YH [P42/mmc]
functional: r²SCAN+rVV10
energy of formation: -0.59 eV per atom

rhombohedral BS
functional: r2SCAN
energy of formation: -0.47 eV per atom

orthorhombic ordered Cs0.5Rb0.5PbF3 [Pmc2_1]
functional: r2SCAN
energy of formation: -2.69 eV per atom

cubic InAgLa2 [Fm-3m]
functional: PBE
energy of formation: -0.38 eV per atom

Cs2GeI4 [Fmm2]
functional: r²SCAN+rVV10
energy of formation: -1.17 eV per atom

monoclinic Li2TeO4 [C2/c]
functional: LDA
energy of formation: -1.83 eV per atom

tetragonal PtLaP [I4_1md]
functional: r2SCAN
energy of formation: -1.55 eV per atom

monoclinic BaTeO3 [P2_1/m]
functional: vdW-DF3-opt2
energy of formation: -2.10 eV per atom